Within r2SCAN+rVV10, the reaction C5H7O2* + H2 → Hacac + H* at a full inhibitor layer of acetylacetone (enol) (bound by Hacac → C5H7O2* + H*; 2.6 per nm²) on bare TiSi2 (C54) (001) (1.57 nm² cell) (remark: this method missed its lab check on layers' densities and losses; the slab has a lower form) is found to have a ΔE_rxn (separated reactants → separated products) of 2.46 eV.
Bis(acetylacetonato)dicarbonylruthenium adsorbed on bare Cu(111) surface (1.48 nm² cell, gas at 10 Pa) was studied in transition-state theory on r2SCAN+rVV10 (remark: the adsorbed molecule has a nearly broken bond), where its log10 of the equilibrium fractional coverage by the intact molecule at 250 °C, ignoring reactions equals 0.0.